Calculated properties

Be2PtS3 (space group P-4m2), temperature: 300 / Boltzmann equation in PET-MAD, on a structure that the potential relaxed and DFT didn't / coherence (tunnelling) conductivity normalised to total κ_L at 300 K (BTE, MLIP force constants): 0.33 % / proportion of heat-carrying phonon scattering due to 4-phonon interactions at 300 K (Peierls-Boltzmann equation, machine-learning force field): 5.5 % / phonon MFP at 50% of cumulative κ_L at 300 K from the Boltzmann transport equation with an MLIP: 101.5 nm / lattice contribution to the a-axis thermal conductivity at 300 K (MLFF + BTE): 52.50 W/(m·K) / κ_L along b at 300 K (BTE, MLIP): 52.50 W/(m·K) / lattice contribution to the c-axis thermal conductivity at 300 K from Boltzmann transport theory with a machine learning potential (MLP): 9.68 W/(m·K)
LiCaN (space group Pna2₁, #33), temperature: 300 / Boltzmann equation in PET-MAD, on a structure that the potential relaxed and DFT didn't / coherence (tunnelling) conductivity normalised to total κ_L at 300 K (BTE, MLIP force constants): 26.87 % / proportion of heat-carrying phonon scattering due to 4-phonon interactions at 300 K (Peierls-Boltzmann equation, machine-learning force field): 7.6 % / phonon MFP at 50% of cumulative κ_L at 300 K from the Boltzmann transport equation with an MLIP: 10.4 nm / lattice contribution to the a-axis thermal conductivity at 300 K (MLFF + BTE): 1.84 W/(m·K) / κ_L along b at 300 K (BTE, MLIP): 2.26 W/(m·K) / lattice contribution to the c-axis thermal conductivity at 300 K from Boltzmann transport theory with a machine learning potential (MLP): 2.73 W/(m·K)
TiGe2O6 (space group P42/mnm), temperature: 300 / Boltzmann equation in PET-MAD, on a structure that the potential relaxed and DFT didn't / coherence (tunnelling) conductivity normalised to total κ_L at 300 K (BTE, MLIP force constants): 3.75 % / proportion of heat-carrying phonon scattering due to 4-phonon interactions at 300 K (Peierls-Boltzmann equation, machine-learning force field): 3.7 % / phonon MFP at 50% of cumulative κ_L at 300 K from the Boltzmann transport equation with an MLIP: 51.4 nm / lattice contribution to the a-axis thermal conductivity at 300 K (MLFF + BTE): 17.81 W/(m·K) / κ_L along b at 300 K (BTE, MLIP): 17.81 W/(m·K) / lattice contribution to the c-axis thermal conductivity at 300 K from Boltzmann transport theory with a machine learning potential (MLP): 23.98 W/(m·K)
TlBiTeS (space group R3m, #160), temperature: 300 / Boltzmann equation in PET-MAD, on a structure that the potential relaxed and DFT didn't / coherence (tunnelling) conductivity normalised to total κ_L at 300 K (BTE, MLIP force constants): 16.12 % / proportion of heat-carrying phonon scattering due to 4-phonon interactions at 300 K (Peierls-Boltzmann equation, machine-learning force field): 17.1 % / phonon MFP at 50% of cumulative κ_L at 300 K from the Boltzmann transport equation with an MLIP: 6.5 nm / lattice contribution to the a-axis thermal conductivity at 300 K (MLFF + BTE): 0.94 W/(m·K) / κ_L along b at 300 K (BTE, MLIP): 0.94 W/(m·K) / lattice contribution to the c-axis thermal conductivity at 300 K from Boltzmann transport theory with a machine learning potential (MLP): 0.57 W/(m·K)
Ba11GaBiAs8 (space group Iba2), temperature: 300 / Boltzmann equation in PET-MAD, on a structure that the potential relaxed and DFT didn't / coherence (tunnelling) conductivity normalised to total κ_L at 300 K (BTE, MLIP force constants): 54.92 % / proportion of heat-carrying phonon scattering due to 4-phonon interactions at 300 K (Peierls-Boltzmann equation, machine-learning force field): 10.4 % / phonon MFP at 50% of cumulative κ_L at 300 K from the Boltzmann transport equation with an MLIP: 18.1 nm / lattice contribution to the a-axis thermal conductivity at 300 K (MLFF + BTE): 0.40 W/(m·K) / κ_L along b at 300 K (BTE, MLIP): 0.36 W/(m·K) / lattice contribution to the c-axis thermal conductivity at 300 K from Boltzmann transport theory with a machine learning potential (MLP): 0.37 W/(m·K)
CaV2O6 (space group C2/m), temperature: 300 / Boltzmann equation in PET-MAD, on a structure that the potential relaxed and DFT didn't / coherence (tunnelling) conductivity normalised to total κ_L at 300 K (BTE, MLIP force constants): 15.13 % / proportion of heat-carrying phonon scattering due to 4-phonon interactions at 300 K (Peierls-Boltzmann equation, machine-learning force field): 24.9 % / phonon MFP at 50% of cumulative κ_L at 300 K from the Boltzmann transport equation with an MLIP: 2.8 nm / lattice contribution to the a-axis thermal conductivity at 300 K (MLFF + BTE): 1.58 W/(m·K) / κ_L along b at 300 K (BTE, MLIP): 5.13 W/(m·K) / lattice contribution to the c-axis thermal conductivity at 300 K from Boltzmann transport theory with a machine learning potential (MLP): 2.33 W/(m·K)
zinc oxide (ZnO) (space group Cmc2₁, #36), temperature: 300 / Boltzmann equation in PET-MAD, on a structure that the potential relaxed and DFT didn't / coherence (tunnelling) conductivity normalised to total κ_L at 300 K (BTE, MLIP force constants): 2.03 % / proportion of heat-carrying phonon scattering due to 4-phonon interactions at 300 K (Peierls-Boltzmann equation, machine-learning force field): 11.1 % / phonon MFP at 50% of cumulative κ_L at 300 K from the Boltzmann transport equation with an MLIP: 71.3 nm / lattice contribution to the a-axis thermal conductivity at 300 K (MLFF + BTE): 14.95 W/(m·K) / κ_L along b at 300 K (BTE, MLIP): 16.70 W/(m·K) / lattice contribution to the c-axis thermal conductivity at 300 K from Boltzmann transport theory with a machine learning potential (MLP): 13.27 W/(m·K); vs experiment: ZnO (P63mc): thermal conductivity = 54 W/(m K) (single crystal, along c, 300 K); ZnO (wurtzite, P63mc): thermal conductivity = 60 W/(m K) (in the basal plane)
Lu2HfS5 (space group C2/m), temperature: 300 / Boltzmann equation in PET-MAD, on a structure that the potential relaxed and DFT didn't / coherence (tunnelling) conductivity normalised to total κ_L at 300 K (BTE, MLIP force constants): 4.00 % / phonon MFP at 50% of cumulative κ_L at 300 K from the Boltzmann transport equation with an MLIP: 30.8 nm / lattice contribution to the a-axis thermal conductivity at 300 K (MLFF + BTE): 3.70 W/(m·K) / κ_L along b at 300 K (BTE, MLIP): 6.45 W/(m·K) / lattice contribution to the c-axis thermal conductivity at 300 K from Boltzmann transport theory with a machine learning potential (MLP): 1.72 W/(m·K)